DFT results

transition-state theory on HSE06-D3(BJ)//r²SCAN+rVV10 run on clean Si(001)-2×1 at an in-plane strain of +3.0%, reaction Si2H6(g) → SiH3* + SiH3* (dissociative adsorption; the two halves go to facing atoms of two dimer rows) at whichever two nearby dimer atoms give the lowest path (bare Si and bare Si), lateral cell area of 2.51 nm² (remark: r2SCAN+rVV10 missed its lab check on barriers; a bare dimer is flat rather than buckled in some state; a barrierless path may exist; a spin crossing wasn't calculated; its electronic state is in doubt; on this stretched face a flat dimer may be lower) finished: log10 r (r in s⁻¹ per free site), from the gas phase at 1 Torr and 400 °C = 3.2, log10 r (r in s⁻¹ per free site), from the gas phase at 1 Torr and 600 °C = 3.1, log10 r (r in s⁻¹ per free site), from the gas phase at 1 Torr and 800 °C = 3.1, log10 r (r in s⁻¹ per free site), from the gas phase at 1 Torr and 1000 °C = 3.1, log₁₀ of the first-order rate constant for reaction from the adsorbed state, in s⁻¹, at 400 °C = 8.2, log₁₀ of the first-order rate constant for reaction from the adsorbed state, in s⁻¹, at 600 °C = 9.3
transition-state theory on HSE06-D3(BJ)//r²SCAN+rVV10 run on F-covered SiO₂(0001) (α-quartz, 9.7 F/nm²), etch step (*O)2SiF2 + CHF3(g) → (*O)SiF3 + *OCHF2 (CHF3 breaking the Si-O back bond), 1.44 nm² slab model (remark: r2SCAN+rVV10 missed its lab check on barriers) finished: log₁₀ of the barrier-crossing rate (s⁻¹ per free site) from the gas phase at 25 °C and 1 Torr = -52.5, log₁₀ of the barrier-crossing rate (s⁻¹ per free site) from the gas phase at 250 °C and 1 Torr = -29.6, log₁₀ of the barrier-crossing rate (s⁻¹ per free site) from the gas phase at 600 °C and 1 Torr = -17.2, base-10 logarithm of the first-order rate constant in s⁻¹ for reaction of the adsorbed reactant at 25 °C = -43.7